wurtzite GaN (P6<sub>3</sub>mc), iron-for-gallium substitution neighboring a lithium-for-gallium substitution, charge -1, spin 3, about Cs symmetry, nucleus: Ga with 4 N at 1.93 to 1.95 Å, 3.19 Å from the atom with the most spin, mean of 2 alike; PBEsol on HSE06 geometries (remark: a state with opposed spins is lower; not HSE06's ground state; not a gapped ground state in this method); e²qQ/h for ⁶⁹Ga 11.4 MHz; net spin within the atom's Voronoi cell 0.011 electrons
a-InGaZnO (In:Ga:Zn = 1:2:1) with one O atom replaced by F, E<sub>F</sub> at the CB minimum, chemical potentials set to half the F<sub>2</sub> and O<sub>2</sub> energies, oxygen site previously 1.84 Å from Ga, 1.92 Å from Zn and 2.10 Å from In; DD-PBE0 (remark: a learned potential made the glass; not checked against measurements; one site in one model; includes a lasting rearrangement of the glass); E<sub>form</sub>, charge state +1 -0.42 eV